{"compound": "LaMg₄Ba₃", "space_group": "P4/mmm", "method": "HSEsol", "computed band gap [eV]": 0.0}